At the r2SCAN-L level, Ti5Mo3 (P4/mmm) shows an average volume per atom of 16.4 Å3/atom. According to DFT-PBEsol, Sc4Ru3In (P4/mmm) has an average volume per atom of 17.2 Å3/atom. At the WC level, CsI2 (C2/m) shows an average volume per atom of 52.7 Å3/atom. According to HSE12s, ScIn2Al (P4/mmm) has an average volume per atom of 20.8 Å3/atom.